Calculated properties

Within DFT-PBE, Nb6CN2 (P-3m1) (remark: doubtful: the average over energy may be far from the value at the Fermi level itself, and can even change the other way) is found to have a density of states within about 0.2 eV of the Fermi level of 0.435 states/eV per atom.
Within MS2, NaScNb2O6 (P4/mmm) is found to have a density of states within about 0.2 eV of the Fermi level of 0.503 states/eV per atom.
YPd2Si2 (I4/mmm) (constrained to the YNi2Si2 lattice) was studied in vdW-DF-cx, where its density of states within about 0.2 eV of the Fermi level equals 0.438 states/eV per atom.
Within revTPSS, α-titanium (P63/mmc) is found to have a density of states within about 0.2 eV of the Fermi level of 1.022 states/eV per atom and a mean Fermi velocity of 2.853 10⁵ m/s.